Q: What does DD-r2SCANH give for LiBSe$_2$ [I$\bar{4}$2d, no. 122]?
A: The calculated E$_g$^dir is 3.296 eV and the 50th-percentile optical transition energy is 7.333 eV.

Q: What does HSE06 give for Li3UO4 [Pmmm] (remark: doubtful)?
A: The calculated band gap is 2.8 eV.

Q: What does PBEsol give for Ba3SrNi2Sb2O12 [P-4m2] (on the lattice of Ba3SrNi2Bi2O12)?
A: The average DOS within approximately ±0.4 eV of the Fermi level is 0.513 states/eV per atom, the spin polarization around the Fermi energy is -2.10 % and the maximum local spin moment is 0.072 μ_B.

Q: What does PBEsol give for La$_2$C$_2$N$_4$O [C2/c, no. 15]?
A: The calculated E$_g$^dir is 3.419 eV.

Q: What does MACE-MPA-0 (machine-learned potential) give for BaHfN2O8 [P-3]?
A: The isotropic shear modulus μ (Hill approximation) is 35.56 GPa, the Young's modulus (Voigt–Reuss–Hill average) is 86.92 GPa, the C$_{11}$ is 101.4 GPa, the C$_{12}$ is 14.58 GPa, the C$_{13}$ is 31.66 GPa and the C$_{33}$ is 114.8 GPa.

Q: What does r2SCAN give for In$_3$GaTe$_2$S$_2$ [F222, no. 22] (under 6 GPa pressure) (remark: doubtful: the k-mesh, or the interpolation on it, may be too coarse)?
A: The (V − V$_0$)/V$_0$ is -16.70 %.

Q: What does PBEsol give for SiN$_2$ [Pa$\bar{3}$, no. 205] ((001) plane strained biaxially by +2.4%, remaining dimensions unchanged)?
A: The calculated E$_g$^dir is 5.379 eV.

Task: estimate the SOGGA result for BaPb$_4$Se$_5$ [Immm, no. 71].
Answer: calculated band gap 0.9 eV

Task: estimate the r2SCAN result for TiS [P-6m2] (at 4 GPa).
Answer: average DOS within approximately ±0.2 eV of the Fermi level 0.155 states/eV per atom and average band velocity magnitude at E$_F$ 2.532 10⁵ m/s

Q: What does HSE06 give for IrCuS$_4$ [Cmmm, no. 65] (remark: doubtful: it relaxed to a cell whose proportions differ from the given one's by over 8%)?
A: The calculated band gap is 0.0 eV.

Q: What does PBEsol give for Mn$_5$In [Cmmm, no. 65]?
A: The magnetization M is 0.5 Bohr magnetons per atom.

Q: What does HISS give for CHN [I4mm] (at 4 GPa)?
A: The calculated E$_g$^dir is 8.440 eV.

Q: What does HSE06 give for L12 Pt$_3$Al ((111)-plane biaxial strain: -2%)?
A: The average DOS within approximately ±0.2 eV of the Fermi level is 0.474 states/eV per atom and the average band velocity magnitude at E$_F$ is 5.484 10⁵ m/s.

Q: What does PBEsol give for Cr$_3$NbHf$_2$N$_6$ [P3m1, no. 156]?
A: The average DOS within approximately ±0.4 eV of the Fermi level is 0.403 states/eV per atom, the spin polarization around the Fermi energy is 14.47 % and the maximum local spin moment is 2.417 μ_B.

Task: estimate the PBEsol+D3(BJ) result for Ca$_4$SbBr$_5$ [C2/m, no. 12] (under uniaxial strain of +3% in the [010] direction, other dimensions fixed).
Answer: conduction-band effective mass 0.53 m₀

Q: What does r2SCAN give for Cs$_2$BaZn$_2$Se$_4$ [C2/m, no. 12]?
A: The bulk modulus K is 19 GPa.